DFT results

compound & space group & method & theoretical smallest direct gap [eV] \\
\hline
Mg3BN3 & P6_3/m & DD-r2SCANH & 4.527 \\